Simulation summary

Calculations on electrons in Bi8Te9 (R-3m) with HSE06 with spin–orbit coupling yield a highest power factor normalised by the relaxation time at 300 K of 5.8 ×10¹⁰ W/(m K² s).